Simulation summary

| compound | symmetry | theory | lowest ω_opt(Γ) (< 0 if imaginary) [cm-1] | mean electronic dielectric constant ε_∞ | mean long-wavelength refractive index |
|---|---|---|---|---|---|
| Cu2YGaS4 | I-4, No. 82 | DFT-PBEsol | 59.42 | 8.215 | 2.866 |